Compound, System, Functional, Remark, Lower bound on log10(r_uptake on Ru(0001) / r_uptake on SiOCH) at 150 °C, "Upper bound on log10 of the uptake-rate ratio, Ru(0001) to SiOCH, at 150 °C"
"uncovered Ru(0001) compared with a SiOCH surrogate, methylated amorphous SiO2 carrying 2.8 Si-bound CH3 and 1.4 OH per nm²", "initial uptake of (2,4-dimethylpentadienyl)(ethylcyclopentadienyl)ruthenium after the inhibitor 3-hexyne (100 Pa; a full layer wherever it stays), P_prec = 10 Pa", transition-state theory on rev-vdW-DF2//r2SCAN+rVV10 (no better than guessing on published processes), "this method missed its lab check on sticking probabilities; first steps on ideal surfaces, not a film's selectivity; one patch of a glass that a learned potential made; the limits are for a further step that takes 1 s or no time; the slab may have a lower form; this approach missed its lab check on selectivity; uptake on Ru(0001) is rough; uptake on SiOCH may be too low", -13.0, -11.5